Computed values

r2SCAN meta-GGA predicts that alpha-Ta<sub>2</sub>C (space group #164) (biaxially strained by +3% in the (11-20) plane) has a cell length a of 3.171 Å, a length of lattice vector c of 5.094 Å, a mass per unit volume of 14.34 g/cc, a mean NN distance of 2.196 Å, a minimum first-shell coordination distance d<sub>min</sub> of Ta of 2.196 Å and a maximum first-shell bond length around tantalum of 2.253 Å. In experiments on unstrained Ta2C (P-3m1), the density is 15.1 g/cm³ (298 K). In experiments on unstrained Ta2C (anti-CdI2 type, P-3m1), a = 3.104, c = 4.939 Å (neutron powder diffraction). r2SCAN+D3(BJ) gives WMo2S2Te4 (space group P3m1) (+1% uniaxial strain along [11-20]) a cell length a of 3.395 Å, a length of lattice vector c of 21.01 Å, a mass per unit volume of 7.479 g/cc, a mean NN distance of 2.615 Å, a minimum first-shell coordination distance d<sub>min</sub> of W of 2.459 Å and a maximum first-shell bond length around tungsten of 2.471 Å. r2SCAN meta-GGA predicts that NiAs-type PtSb (space group P63/mmc) has a cell length a of 4.183 Å, a length of lattice vector c of 5.518 Å, a mass per unit volume of 12.59 g/cc and a mean NN distance of 2.770 Å. In experiments on PtSb (P63/mmc), a = 4.13, c = 5.47 Å (NiAs type). GGA-PBEsol predicts that tetragonal CoNi<sub>4</sub>Ag<sub>3</sub> (space group #99) has a cell length a of 3.747 Å, a length of lattice vector c of 7.269 Å, a mass per unit volume of 10.04 g/cc, a mean NN distance of 2.487 Å, a minimum first-shell coordination distance d<sub>min</sub> of Ag of 2.591 Å and a maximum first-shell bond length around silver of 2.857 Å. r2SCAN meta-GGA gives tetragonal Au<sub>2</sub>CuBi (space group #123) a cell length a of 3.252 Å, a length of lattice vector c of 7.273 Å, a mass per unit volume of 14.39 g/cc and a mean NN distance of 2.823 Å. HSE06+D3 predicts that trigonal TiSn<sub>3</sub>SSe<sub>7</sub> (space group #156) (biaxially strained by +1.5% in the (0001) plane) has a cell length a of 3.786 Å, a length of lattice vector c of 24.84 Å, a mass per unit volume of 5.325 g/cc, a mean NN distance of 2.653 Å, a minimum first-shell coordination distance d<sub>min</sub> of Se of 2.599 Å and a maximum first-shell bond length around selenium of 2.692 Å. GGA-PBEsol gives Sn2Te2Se (space group Cmc21) (-0.75% uniaxial strain along [100]) a cell length a of 4.114 Å, a lattice constant b of 23.68 Å, a length of lattice vector c of 5.956 Å, a mass per unit volume of 6.544 g/cc, a mean NN distance of 2.912 Å and a minimum first-shell coordination distance d<sub>min</sub> of Se of 2.792 Å. r2SCAN meta-GGA predicts that Ti5Si3 (space group P63/mcm) has a cell length a of 7.448 Å, a length of lattice vector c of 5.116 Å, a mass per unit volume of 4.372 g/cc and a mean NN distance of 2.560 Å. Experiment gives it a = 7.465 Å (hexagonal) and a density of 4.32 g/cm³ (hexagonal, theoretical density).